Computed values

Task: estimate the r2SCAN result for AlN [P63mc] (wurtzite structure, in tension along [10-11], other stresses relaxed).
Answer: d(Al–N) of the most stretched bond at tensile strain ε = 21.9% 2.354 Å